{"formula": "Fr2MnH5", "sg": "I4mm, no. 107", "xc": "hybrid DFT (HSE06)", "calculated minimum direct band gap [eV]": 3.16, "calculated Eg (with SOC) [eV]": 3.06}